Experimentally, HfO2 (tetragonal, P42/nmc) has a density of 10 g/cm³ (high-temperature form).
Task: estimate the DFT (r2SCAN) result for anatase HfO₂ (I4₁/amd, #141).
Answer: lattice constant a 3.979 Å, c-axis lattice parameter 10.47 Å, density 8.431 g cm⁻³, avg. NN distance r_NN 2.051 Å, shortest Hf–neighbor distance in the first coordination shell 2.051 Å and longest Hf bond length in the first coordination shell 2.120 Å

Q: What does r2SCAN+rVV10 give for AgScSe₂ (C2/m, #12)?
A: The m_e* is 0.83 mₑ.

Q: What does WC give for Nb2Pt (I4/mcm) (at 12 GPa)?
A: The DOS within ~0.2 eV of E_F is 0.949 states/eV per atom.

Q: What does r2SCAN+D4 give for Hg₄BeS₄Te (R3m, #160)?
A: The cell volume per atom is 25.0 Å³/atom.

Q: What does DFT (LDA) give for ZrSrP₂O₈ (C2/m, #12)?
A: The calculated bandgap energy is 4.06 eV.

Task: estimate the hybrid DFT (HSE06) result for GaAlTe₃ (Cc, #9) (+2% isotropic strain within the (100) plane).
Answer: cell volume per atom 33.6 Å³/atom

Task: estimate the DFT (r2SCAN) result for LiEu₄Ba (P4/mmm, #123).
Answer: cell volume per atom 43.0 Å³/atom

Q: What does r2SCAN+SOC give for AgAuCuVTe4 (P222)?
A: The cell volume per atom is 29.4 Å³/atom.